DFT results

compound & system & method & remark & result \\
\hline
V_Mo in the near-interface region of amorphous HfO$_{2}$ on a MoS$_{2}$ monolayer & 3.0 Å into the 2D MoS$_{2}$ monolayer from interface 1, 6 S nearest neighbours & HSE06+D3(BJ) & one site in one model; one charge is only metastable; the carrier is trapped on other atoms nearby; not converged with the cell's size; this method missed its lab check & vertical level above valence band of monolayer MoS2 (charge -2 to -3) 2.41 eV; relaxation energy after the vertical transition (charge -2 to -3) 0.27 eV; vertical level above valence band of monolayer MoS2 (charge -3 to -2) 2.01 eV; relaxation energy after the vertical transition (charge -3 to -2) 0.14 eV; mass-weighted displacement ΔQ between the charge states (-2/-3) 1.7 amu^½ Å \\
S replacing O near the interface of amorphous Al$_{2}$O$_{3}$ on a single MoS$_{2}$ layer & site in the amorphous Al$_{2}$O$_{3}$ film, 6.6 Å off interface 1, CN = 3 (Al) & HSE06+D3(BJ) & one site in one model; one charge is only metastable; this method missed its lab check; includes rebonding & vertical level above valence band of monolayer MoS2 (charge +1 to 0) 1.58 eV; relaxation energy after the vertical transition (charge +1 to 0) 1.65 eV; mass-weighted displacement ΔQ between the charge states (+1/0) 9.9 amu^½ Å \\
interstitial H near the interface of amorphous SiO2 on monolayer MoS2 & 0.4 Å into the monolayer MoS2 from interface 2, bonded to 1 O at charge +1, bonded to 1 S at charge -1 & HSE06+D3(BJ) & one site in one model; not converged with the cell's size; this method missed its lab check & vertical level above valence band of monolayer MoS2 (charge 0 to -1) 2.16 eV; relaxation energy after the vertical transition (charge 0 to -1) 0.36 eV; vertical level above valence band of monolayer MoS2 (charge -1 to 0) 1.54 eV; relaxation energy after the vertical transition (charge -1 to 0) 0.25 eV; mass-weighted displacement ΔQ between the charge states (0/-1) 3.0 amu^½ Å \\